r²SCAN gives Hf2CP (P63/mmc) a colour CIELAB (L*) of 70, a colour CIELAB (a*) of 4, a colour CIELAB (b*) of -1 and a colour CIELAB (C*) of 4.
r²SCAN gives AcRhTcO6 (P312) a sizes of spin moments (with spin-orbit coupling, Tc) of 0.72 μB.